DFT results

HSE gives the nitrogen vacancy complexed with antisite silicon on the nitrogen sublattice (V_{N}–Si_{N}) in beta-Si3N4 (charge -3, spin 1/2, on the N site with 3 Si at a mean 1.74 Å and the N site with 3 Si at a mean 1.74 Å, about C1 symmetry, nucleus: Si with 2 N at 1.79 to 1.83 Å and 2 Si at 2.18 to 2.34 Å, 2.34 Å from the atom with the most spin) (remark: the isotropic part lacks core polarization) an eigenvalue of A(²⁹Si) closest to zero of -72.2 MHz, a ²⁹Si hyperfine parameter A2 (principal values ordered by magnitude) of -77.2 MHz and a ²⁹Si principal hyperfine coupling constant of largest magnitude of -113 MHz. HSE predicts that Cu on Si's site in 4H-SiC in P63mc (4H polytype, charge +1, spin 1, on the hexagonal site of Si, about C1 symmetry, nucleus: Si with 4 C at 1.88 to 1.89 Å, 1.88 Å from the atom with the most spin) (remark: the isotropic part lacks core polarization) has an eigenvalue of A(²⁹Si) closest to zero of 9.73 MHz, a ²⁹Si hyperfine parameter A2 (principal values ordered by magnitude) of 10.5 MHz and a ²⁹Si principal hyperfine coupling constant of largest magnitude of 10.9 MHz.